Computed values

According to HISS, a (100)-oriented surface of Mn₂Fe₅Al (No. 139) (9.7 Å film) (remark: doubtful) has a work function of 4.55 eV.

According to HSEsol, a (100)-oriented surface of ZrCoGe (No. 62) (13.0 Å film) has a work function of 4.75 eV.

According to HSE06, a thin film exposing the (100) face of La₂Pd₂Sn (about 12 Å thick (on the ordered crystal's own axes), with Y for the outermost La) has a work function of 3.11 eV.

According to HSE06, a (101̄1)-oriented surface of AlB2-type VB₂ (15.6 Å film) has a work function of 4.56 eV. Experiment gives VB2 (P6/mmm) a work function of 3.88 eV (probably effective work function, thermionic emission).

At the r2SCAN+D3(BJ) level, a (101̄0)-oriented surface of In₃Se (No. 166) (3.4 Å film) (remark: doubtful) shows a work function of 4.35 eV.

At the HSE06 level, a thin film exposing the (010) face of Nb₃MoRu₂ (about 13 Å thick ({110} on the underlying cubic axes), with Ni for the outermost Ru) shows a work function of 3.91 eV.

At the r2SCAN level, the (101) surface of Mg5Pd (P4/mmm) (12.4 Å film) shows a work function of 3.59 eV.

According to HSE06, a thin film exposing the (110) face of TiRuRhZn (about 8 Å thick, with Pd for the outermost Rh) has a work function of 4.37 eV.

At the PBEsol level, a (112̄0)-oriented surface of Ti₂NbAl₃ (No. 164) (9.0 Å film) shows a work function of 4.42 eV.

According to HSEsol, a (010) film of Cu2GeTe3 (about 13 Å thick) (remark: doubtful: this k-mesh is coarse for a metal) has a work function of 4.84 eV.

According to HSE06, a (110)-oriented surface of CrB-type YGe (7.9 Å film) has a work function of 2.29 eV.

According to vdW-DF-C09, a (110)-oriented surface of La₄Pd₂Sn₅ (No. 12) (12.9 Å film) has a work function of 3.58 eV.

At the r2SCAN level, a thin film exposing the (001) face of PdAu₂Cu₂Zn₂ (about 12 Å thick (on the ordered crystal's own axes), with In for the outermost Au) shows a work function of 4.36 eV.

At the HSE06 level, a (101̄0)-oriented surface of PdNi₅ (No. 164) (4.4 Å film) (remark: doubtful: the cells may be in different spin or electronic states, so their differences needn't come from the stated change) shows a work function of 4.36 eV.

At the PBEsol level, a (112̄0)-oriented surface of Hf₄SnC₂Se (No. 187) (6.7 Å film) shows a work function of 3.68 eV.

At the HSE06 level, a (010)-oriented surface of FePtCu (No. 44) (9.1 Å film) shows a work function of 4.41 eV.

At the r2SCAN level, a (110)-oriented surface of Ag₉Cu (No. 47) (6.9 Å film) (remark: doubtful) shows a work function of 4.47 eV.

At the r2SCAN+D3(BJ)-ATM level, a (0001)-oriented surface of Pu₂TaRh₉ (No. 164) (20.4 Å film) shows a work function of 3.96 eV.

At the HSEsol level, a thin film exposing the (110) face of RuCo₂Al (about 8 Å thick) (remark: doubtful) shows a work function of 4.95 eV.

At the PBEsol level, a (001)-oriented surface of NbPtSi (No. 62) (3.7 Å film) shows a work function of 4.26 eV.

According to vdW-DF2, a (001)-oriented surface of Au₆CuAl₂ (No. 69) (12.4 Å film) has a work function of 4.73 eV.

According to PBEsol, a thin film exposing the (0001) face of EuHg₃ (about 8 Å thick, with La for the outermost Eu) has a work function of 3.76 eV.

At the PBEsol level, a neutral Pd vacancy (10-fold site) in a sheet of Pd5SnTe2 (32-atom cell) (remark: doubtful) shows a work function of 4.48 eV.

At the HISS level, a thin film exposing the (101) face of Pd₂AgCu₃ (about 8 Å thick ({310} on the underlying cubic axes), with Au for the outermost Cu) shows a work function of 4.63 eV.